Simulation summary

[r2SCAN meta-GGA] interface between NaCl-type TiC(001) and fcc Cu(111), bottom-to-top order, 3:5 surface-cell match, maximum strain 1.3%, 14° twist between close-packed rows of successive crystals (remark: an idealized interface): net Bader charge per unit area on the bottom TiC layer = -0.3 e/nm², Bader charge per area on the upper Cu (positive = electron loss) = 0.3 e/nm²